compound & space group & functional & remark & result \\
\hline
hexagonal Rh$_3$W & P6$_3$/mmc & r²SCAN & metallic, and in good metals electrons carry most of the heat & electronic thermal conductivity by Wiedemann Franz at 300 K 34 W/(m K); bulk over shear modulus 2.12; longitudinal sound speed 5.92 km/s; transverse sound speed 3.18 km/s; mean sound speed 3.56 km/s; Debye temperature 439 K; minimum lattice thermal conductivity 1.2 W/(m K) \\
tetragonal NiZr$_2$Y & P4mm & r²SCAN & metallic, and in good metals electrons carry most of the heat & electronic thermal conductivity by Wiedemann Franz at 300 K 16 W/(m K); bulk over shear modulus 2.25; longitudinal sound speed 4.59 km/s; transverse sound speed 2.42 km/s; mean sound speed 2.71 km/s; Debye temperature 289 K; minimum lattice thermal conductivity 0.67 W/(m K) \\
cubic InPd & P2$_1$3 & r²SCAN & metallic, and in good metals electrons carry most of the heat & electronic thermal conductivity by Wiedemann Franz at 300 K 60 W/(m K); bulk over shear modulus 3.42; longitudinal sound speed 4.10 km/s; transverse sound speed 1.88 km/s; mean sound speed 2.12 km/s; Debye temperature 241 K; minimum lattice thermal conductivity 0.64 W/(m K) \\
cubic Cu$_4$PtTa & F$\bar{4}$3m & r²SCAN & metallic, and in good metals electrons carry most of the heat & electronic thermal conductivity by Wiedemann Franz at 300 K 15 W/(m K); bulk over shear modulus 2.22; longitudinal sound speed 5.07 km/s; transverse sound speed 2.69 km/s; mean sound speed 3.01 km/s; Debye temperature 383 K; minimum lattice thermal conductivity 1.1 W/(m K) \\
tetragonal La$_2$O & P4/mmm & r²SCAN & metallic, and in good metals electrons carry most of the heat & electronic thermal conductivity by Wiedemann Franz at 300 K 13 W/(m K); bulk over shear modulus 2.54; longitudinal sound speed 4.00 km/s; transverse sound speed 2.03 km/s; mean sound speed 2.28 km/s; Debye temperature 238 K; minimum lattice thermal conductivity 0.55 W/(m K) \\
tetragonal AlNbPt$_2$ & P4/mmm & r²SCAN & metallic, and in good metals electrons carry most of the heat & electronic thermal conductivity by Wiedemann Franz at 300 K 38 W/(m K); bulk over shear modulus 2.86; longitudinal sound speed 4.90 km/s; transverse sound speed 2.39 km/s; mean sound speed 2.69 km/s; Debye temperature 323 K; minimum lattice thermal conductivity 0.88 W/(m K) \\
tetragonal TaZrN & P4/nmm & r²SCAN & metallic, and in good metals electrons carry most of the heat & electronic thermal conductivity by Wiedemann Franz at 300 K 35 W/(m K); bulk over shear modulus 2.08; longitudinal sound speed 5.81 km/s; transverse sound speed 3.14 km/s; mean sound speed 3.51 km/s; Debye temperature 428 K; minimum lattice thermal conductivity 1.1 W/(m K) \\
LaRh2Zn4 & P42/mnm & r²SCAN & metallic, and in good metals electrons carry most of the heat & electronic thermal conductivity by Wiedemann Franz at 300 K 36 W/(m K); bulk over shear modulus 4.49; longitudinal sound speed 4.14 km/s; transverse sound speed 1.72 km/s; mean sound speed 1.94 km/s; Debye temperature 225 K; minimum lattice thermal conductivity 0.64 W/(m K) \\
orthorhombic AlHf$_4$C$_2$ & Cmcm & r²SCAN & metallic, and in good metals electrons carry most of the heat & electronic thermal conductivity by Wiedemann Franz at 300 K 22 W/(m K); bulk over shear modulus 1.47; longitudinal sound speed 5.31 km/s; transverse sound speed 3.17 km/s; mean sound speed 3.51 km/s; Debye temperature 415 K; minimum lattice thermal conductivity 1.0 W/(m K) \\
tetragonal MoW$_6$Ta & P4/mmm & r²SCAN & metallic, and in good metals electrons carry most of the heat & electronic thermal conductivity by Wiedemann Franz at 300 K 130 W/(m K); bulk over shear modulus 2.09; longitudinal sound speed 5.25 km/s; transverse sound speed 2.83 km/s; mean sound speed 3.16 km/s; Debye temperature 373 K; minimum lattice thermal conductivity 0.95 W/(m K) \\
tetragonal Cu$_4$Ni$_2$Y & I4/mmm & r²SCAN & metallic, and in good metals electrons carry most of the heat & electronic thermal conductivity by Wiedemann Franz at 300 K 56 W/(m K); bulk over shear modulus 2.81; longitudinal sound speed 5.06 km/s; transverse sound speed 2.48 km/s; mean sound speed 2.79 km/s; Debye temperature 351 K; minimum lattice thermal conductivity 0.99 W/(m K) \\
rhombohedral Al$_3$AgZr$_2$ & R$\bar{3}$m & r²SCAN & metallic, and in good metals electrons carry most of the heat & electronic thermal conductivity by Wiedemann Franz at 300 K 18 W/(m K); bulk over shear modulus 1.56; longitudinal sound speed 6.26 km/s; transverse sound speed 3.69 km/s; mean sound speed 4.08 km/s; Debye temperature 465 K; minimum lattice thermal conductivity 1.1 W/(m K) \\
Ti2InN & R3m & r²SCAN & metallic, and in good metals electrons carry most of the heat & electronic thermal conductivity by Wiedemann Franz at 300 K 21 W/(m K); bulk over shear modulus 1.54; longitudinal sound speed 6.57 km/s; transverse sound speed 3.88 km/s; mean sound speed 4.30 km/s; Debye temperature 527 K; minimum lattice thermal conductivity 1.4 W/(m K) \\
tetragonal Al$_4$Pd$_5$Sc & P4/mmm & r²SCAN & metallic, and in good metals electrons carry most of the heat & electronic thermal conductivity by Wiedemann Franz at 300 K 56 W/(m K); bulk over shear modulus 3.43; longitudinal sound speed 5.35 km/s; transverse sound speed 2.45 km/s; mean sound speed 2.76 km/s; Debye temperature 334 K; minimum lattice thermal conductivity 0.94 W/(m K) \\
C15 Zn$_2$Mg & Fd$\bar{3}$m & r²SCAN & metallic, and in good metals electrons carry most of the heat & electronic thermal conductivity by Wiedemann Franz at 300 K (PBEsol) 120 W/(m K); bulk over shear modulus 1.56; longitudinal sound speed 5.08 km/s; transverse sound speed 2.98 km/s; mean sound speed 3.31 km/s; Debye temperature 390 K; minimum lattice thermal conductivity 0.96 W/(m K) \\
orthorhombic In$_2$PtBa & Cmcm & r²SCAN & metallic, and in good metals electrons carry most of the heat & electronic thermal conductivity by Wiedemann Franz at 300 K 25 W/(m K); bulk over shear modulus 2.06; longitudinal sound speed 3.12 km/s; transverse sound speed 1.69 km/s; mean sound speed 1.89 km/s; Debye temperature 187 K; minimum lattice thermal conductivity 0.40 W/(m K) \\
rhombohedral CuRu$_3$Y$_2$ & R$\bar{3}$m & r²SCAN & metallic, and in good metals electrons carry most of the heat & electronic thermal conductivity by Wiedemann Franz at 300 K (PBEsol) 13 W/(m K); bulk over shear modulus 4.51; longitudinal sound speed 4.68 km/s; transverse sound speed 1.94 km/s; mean sound speed 2.19 km/s; Debye temperature 252 K; minimum lattice thermal conductivity 0.71 W/(m K) \\
tetragonal Ta$_2$LaGe$_2$ & I4/mmm & r²SCAN & metallic, and in good metals electrons carry most of the heat & electronic thermal conductivity by Wiedemann Franz at 300 K 46 W/(m K); bulk over shear modulus 2.06; longitudinal sound speed 4.47 km/s; transverse sound speed 2.43 km/s; mean sound speed 2.71 km/s; Debye temperature 294 K; minimum lattice thermal conductivity 0.69 W/(m K) \\
tetragonal HfScP$_2$ & I4$_1$/amd & r²SCAN & metallic, and in good metals electrons carry most of the heat & electronic thermal conductivity by Wiedemann Franz at 300 K 38 W/(m K); bulk over shear modulus 1.51; longitudinal sound speed 6.06 km/s; transverse sound speed 3.59 km/s; mean sound speed 3.98 km/s; Debye temperature 451 K; minimum lattice thermal conductivity 1.1 W/(m K) \\
tetragonal InIrRhTi & I$\bar{4}$m2 & r²SCAN & metallic, and in good metals electrons carry most of the heat & electronic thermal conductivity by Wiedemann Franz at 300 K 51 W/(m K); bulk over shear modulus 2.30; longitudinal sound speed 5.25 km/s; transverse sound speed 2.75 km/s; mean sound speed 3.08 km/s; Debye temperature 367 K; minimum lattice thermal conductivity 0.96 W/(m K) \\
cubic ZnPtRuHf & F$\bar{4}$3m & r²SCAN & metallic, and in good metals electrons carry most of the heat & electronic thermal conductivity by Wiedemann Franz at 300 K 77 W/(m K); bulk over shear modulus 2.35; longitudinal sound speed 4.73 km/s; transverse sound speed 2.47 km/s; mean sound speed 2.76 km/s; Debye temperature 329 K; minimum lattice thermal conductivity 0.87 W/(m K) \\
MnP-type SnPd & - & r²SCAN & metallic, and in good metals electrons carry most of the heat & electronic thermal conductivity by Wiedemann Franz at 300 K 61 W/(m K); longitudinal sound speed 4.10 km/s; transverse sound speed 2.04 km/s; mean sound speed 2.29 km/s; Debye temperature 253 K; minimum lattice thermal conductivity 0.63 W/(m K) \\
tetragonal InNbHf$_2$ & P4/mmm & r²SCAN & metallic, and in good metals electrons carry most of the heat & electronic thermal conductivity by Wiedemann Franz at 300 K (PBEsol) 19 W/(m K); bulk over shear modulus 2.34; longitudinal sound speed 4.01 km/s; transverse sound speed 2.09 km/s; mean sound speed 2.34 km/s; Debye temperature 253 K; minimum lattice thermal conductivity 0.60 W/(m K) \\
tetragonal In$_4$AuPd & P4/mmm & r²SCAN & metallic, and in good metals electrons carry most of the heat & electronic thermal conductivity by Wiedemann Franz at 300 K 110 W/(m K); bulk over shear modulus 3.00; longitudinal sound speed 3.55 km/s; transverse sound speed 1.70 km/s; mean sound speed 1.92 km/s; Debye temperature 202 K; minimum lattice thermal conductivity 0.48 W/(m K) \\